Simulation summary

We ran DFT (r2SCAN) on polar orthorhombic (Pca21) HfO2 with Ca on 3.12% of the cation sites and compensating vacancies on 1.56% of the O sites (clamped to the polar phase's (001) plane at +2% biaxial strain, in its own lowest orientation, one quasi-random Hf31CaO63 cell) (remark: not checked against measurements) and found that its smallest pseudocubic lattice constant is 4.983 Å, its intermediate pseudo-cubic cell parameter is 5.134 Å and its largest of the three pseudocubic cell lengths is 5.356 Å.
When P21/c HfO2 with 12.5% of the cations replaced by Lu, charge-balanced by O vacancies at 3.12% site concentration (cell and ions relaxed to zero stress, single Hf28Lu4O62 SQS cell) is calculated with hybrid DFT (HSE06) (remark: not checked against measurements), the smallest pseudocubic lattice constant is 5.176 Å, the intermediate pseudo-cubic cell parameter is 5.183 Å and the largest of the three pseudocubic cell lengths is 5.330 Å.
When antipolar Pbca HfO2 co-doped with 3.12% La on the cation sublattice and 1.56% F on the anion sublattice (cell and ions relaxed to zero stress, single Hf31LaO63F SQS cell) is calculated with r2SCAN+rVV10 (remark: not checked against measurements), the smallest pseudocubic lattice constant is 5.017 Å, the intermediate pseudo-cubic cell parameter is 5.071 Å and the largest of the three pseudocubic cell lengths is 5.234 Å.
We ran hybrid DFT (HSE06) on P42/nmc-phase ZrO2 with 6.25% La cation substitution, charge-compensated by vacancies on 1.56% of O sites, plus uncompensated vacancies on another 1.56% of O sites (cell and ions relaxed to zero stress, single Zr30La2O62 SQS cell) (remark: not checked against measurements; the tetragonal cell is distorted, and is tetragonal only on average) and found that its smallest pseudocubic lattice constant is 5.110 Å, its intermediate pseudo-cubic cell parameter is 5.117 Å and its largest of the three pseudocubic cell lengths is 5.236 Å.
We ran DFT (r2SCAN) on antipolar orthorhombic Pbca Hf0.5Zr0.5O2 with a silicon cation fraction of 6.25% (polar-phase (111) in-plane lattice, ε∥ = -3%, this phase in its lowest-energy epitaxial orientation, single quasirandom Hf15Zr15Si2O64 supercell) (remark: not checked against measurements) and found that its smallest pseudocubic lattice constant is 4.975 Å, its intermediate pseudo-cubic cell parameter is 5.034 Å and its largest of the three pseudocubic cell lengths is 5.187 Å.
When Ti-doped m-HfO2 (P21/c), 6.25 cat% Ti (polar-phase (111) in-plane lattice, ε∥ = 0%, this phase in its lowest-energy epitaxial orientation, single quasirandom Hf30Ti2O64 supercell) is calculated with DFT-PBEsol (remark: not checked against measurements; the monoclinic phase is strongly distorted), the smallest pseudocubic lattice constant is 5.033 Å, the intermediate pseudo-cubic cell parameter is 5.144 Å and the largest of the three pseudocubic cell lengths is 5.377 Å.
When vacancy-compensated Y-doped ZrO2 in the antipolar Pbca structure, 6.25% Y on cation sites, 1.56% V_O on O sites (polar-phase (111) in-plane lattice, ε∥ = 0%, this phase in its lowest-energy epitaxial orientation, single quasirandom Zr30Y2O63 supercell) is calculated with DFT-PBEsol (remark: not checked against measurements), the smallest pseudocubic lattice constant is 5.044 Å, the intermediate pseudo-cubic cell parameter is 5.103 Å and the largest of the three pseudocubic cell lengths is 5.257 Å.
We ran DFT (r2SCAN) on Ti-doped m-Hf0.5Zr0.5O2 (P21/c), 6.25 cat% Ti (polar-phase (001) in-plane lattice, ε∥ = -3%, this phase in its lowest-energy epitaxial orientation, single quasirandom Hf15Zr15Ti2O64 supercell) (remark: not checked against measurements) and found that its smallest pseudocubic lattice constant is 4.880 Å, its intermediate pseudo-cubic cell parameter is 5.107 Å and its largest of the three pseudocubic cell lengths is 5.407 Å.